Calculated properties

- ZrTi2Ni2Pd2As4 in Pm, no. 6: r2SCAN plasma frequency ωp 0.93 eV, root-mean-square Fermi velocity 1.89 ×10⁵ m/s, figure of merit ρ0λ 112 ×10⁻¹⁶ Ω m², ωp,min 0.72 eV, maximum plasma energy ħω_p 1.10 eV, product of bulk resistivity and mean free path (ρ0λ) along the optimal axis 78.0 ×10⁻¹⁶ Ω m²
- V6RhAs in Pm-3, no. 200: r2SCAN plasma frequency ωp 2.45 eV, root-mean-square Fermi velocity 1.61 ×10⁵ m/s, figure of merit ρ0λ 14.8 ×10⁻¹⁶ Ω m²
- La3Ag3Au in Imm2, no. 44: r2SCAN plasma frequency ωp 2.96 eV, root-mean-square Fermi velocity 3.30 ×10⁵ m/s, figure of merit ρ0λ 20.5 ×10⁻¹⁶ Ω m², ωp,min 2.73 eV, maximum plasma energy ħω_p 3.36 eV, product of bulk resistivity and mean free path (ρ0λ) along the optimal axis 16.6 ×10⁻¹⁶ Ω m²
- Ta7Mn6 in R-3m, no. 166: r2SCAN plasma frequency ωp 1.71 eV, root-mean-square Fermi velocity 1.43 ×10⁵ m/s, figure of merit ρ0λ 26.8 ×10⁻¹⁶ Ω m², ωp,min 1.67 eV, maximum plasma energy ħω_p 1.78 eV, product of bulk resistivity and mean free path (ρ0λ) along the optimal axis 25.8 ×10⁻¹⁶ Ω m²
- Cu2PtSe4 in Imma, no. 74: r2SCAN plasma frequency ωp 2.51 eV, root-mean-square Fermi velocity 3.11 ×10⁵ m/s, figure of merit ρ0λ 25.9 ×10⁻¹⁶ Ω m², ωp,min 1.98 eV, maximum plasma energy ħω_p 2.97 eV, product of bulk resistivity and mean free path (ρ0λ) along the optimal axis 20.2 ×10⁻¹⁶ Ω m²
- TaMnCoRu in F-43m, no. 216: r2SCAN plasma frequency ωp 2.68 eV, root-mean-square Fermi velocity 3.85 ×10⁵ m/s, figure of merit ρ0λ 29.6 ×10⁻¹⁶ Ω m², spin polarisation of the current 48 %
- La3Ni2Si3 in Cmcm, no. 63: r2SCAN plasma frequency ωp 2.76 eV, root-mean-square Fermi velocity 3.58 ×10⁵ m/s, figure of merit ρ0λ 24.1 ×10⁻¹⁶ Ω m², ωp,min 2.20 eV, maximum plasma energy ħω_p 3.50 eV, product of bulk resistivity and mean free path (ρ0λ) along the optimal axis 15.3 ×10⁻¹⁶ Ω m²
- Sc2Au4ZnIn in R-3m: r2SCAN plasma frequency ωp 5.24 eV, root-mean-square Fermi velocity 6.54 ×10⁵ m/s, figure of merit ρ0λ 12.8 ×10⁻¹⁶ Ω m², ωp,min 5.18 eV, maximum plasma energy ħω_p 5.27 eV, product of bulk resistivity and mean free path (ρ0λ) along the optimal axis 12.7 ×10⁻¹⁶ Ω m²
- LaAuAl5 in P4/mmm: r2SCAN plasma frequency ωp 5.01 eV, root-mean-square Fermi velocity 8.47 ×10⁵ m/s, figure of merit ρ0λ 17.4 ×10⁻¹⁶ Ω m², ωp,min 3.38 eV, maximum plasma energy ħω_p 5.66 eV, product of bulk resistivity and mean free path (ρ0λ) along the optimal axis 14.0 ×10⁻¹⁶ Ω m²
- Sc2RuGaC in P4/mmm: r2SCAN plasma frequency ωp 4.77 eV, root-mean-square Fermi velocity 5.41 ×10⁵ m/s, figure of merit ρ0λ 12.0 ×10⁻¹⁶ Ω m², ωp,min 4.45 eV, maximum plasma energy ħω_p 5.36 eV, product of bulk resistivity and mean free path (ρ0λ) along the optimal axis 9.35 ×10⁻¹⁶ Ω m²
- Y5Pd2Sn in I4/mcm, no. 140: r2SCAN plasma frequency ωp 1.90 eV, root-mean-square Fermi velocity 2.00 ×10⁵ m/s, figure of merit ρ0λ 30.0 ×10⁻¹⁶ Ω m², ωp,min 1.84 eV, maximum plasma energy ħω_p 2.03 eV, product of bulk resistivity and mean free path (ρ0λ) along the optimal axis 28.5 ×10⁻¹⁶ Ω m²
- MnZr2TiS6 in R3: r2SCAN plasma frequency ωp 0.71 eV, root-mean-square Fermi velocity 1.51 ×10⁵ m/s, figure of merit ρ0λ 160 ×10⁻¹⁶ Ω m², ωp,min 0.67 eV, maximum plasma energy ħω_p 0.73 eV, product of bulk resistivity and mean free path (ρ0λ) along the optimal axis 156 ×10⁻¹⁶ Ω m²